DFT results

compound, symmetry, case, experiment, functional, remark, result
VNi3Se4, P-42m, -, -, HSEsol, -, volume 18.0 Å³/atom
Cd7STe6, I-4m2, on the lattice of Hg7STe6, -, r²SCAN, -, mean distance to the nearest neighbour 2.796 Å; mean distance from the Cd site to its 4 nearest neighbours 2.811 Å
Zr3Cu4SiGe, P-6, -, -, GGA-PBEsol, -, volume 15.3 Å³/atom
C6H2B2Cl2Te4, P-1, at 2 GPa, -, rVV10, doubtful, hole mass (harmonic mean over directions) 0.964 m_e
Hg2Mg3Se5, R3m, -, -, GGA-PBEsol, -, formation energy -0.80 eV/atom
BiY2FeO6, R3, -, -, r²SCANh, not the ground state, net magnetic moment 0.50 μB/atom
SiO2, P2_1/c, -, "SiO2 (amorphous): electron mass = 0.5 m_e (film, tunnelling effective mass, thermally grown thin oxide, Fowler-Nordheim tunnelling)", r²SCAN, -, mean electron effective mass 0.49 m_e
AlMo2Mn, F-43m, -, -, GGA-PBEsol, not the ground state, density of states within about 0.2 eV of the Fermi level 0.819 states/eV per atom; mean Fermi velocity 2.777 10⁵ m/s; spin polarisation near the Fermi level -48.02 %; largest spin moment on one atom 1.709 μB
Ag2Ge4O9, Pca2_1, -, -, HISS, -, calculated band gap 3.10 eV
NbWGe, P4/nmm, -, -, revTPSS, -, density of states within about 0.2 eV of the Fermi level 0.665 states/eV per atom
Ag2Li2TiS4, I-42m, -2% uniaxial strain parallel to [001], -, PBE0, -, onset of strong absorption (10 per μm) 4.017 eV; reflectance at 589 nm 16.30 %; refractive index at 589 nm 2.354; extinction coefficient at 589 nm 0.000; refractive index at 193 nm 1.567; extinction coefficient at 193 nm 1.357
Zn2Sn2SiO8, C2/m, -, -, r²SCAN, -, mean distance from the Zn site to its 6 nearest neighbours 2.285 Å